DFT-LDA predicts that CrV₈ (No. 139) has a DOS within ~0.2 eV of EF of 1.588 states/eV per atom. DFT-LDA gives ZnMgS₂ (No. 115) (under biaxial strain of +0.75% in the (001) plane) an E_strain of 0.488 meV atom⁻¹ and a mean in-plane stress (negative in compression) of 0.548 GPa. MVS predicts that IAtCl₂ (No. 2) has a harmonic average of the effective mass of holes over crystal directions of 0.997 m0. PET-OMat-S (machine-learned potential) gives Ru₂NdAsP (No. 107) (remark: without LO-TO splitting) a maximum zone-center phonon frequency (no LO-TO splitting) of 337 cm⁻¹.